crystal; system; theory; remark; net Bader charge of the gallium atom under attack [e]; leaving O Bader charge [e]
a-Ga2O3; reaction Ga-O + HBr → Ga-Br + H-O of one molecule with one Ga-O bond, before the molecule approaches the Ga of one GaO4 unit, at a typical 1.84 Å bond whose leaving O is shared by 3 Ga at 114° and 114° to it; r²SCAN+rVV10; a learned potential made the glass; 1.93; -1.30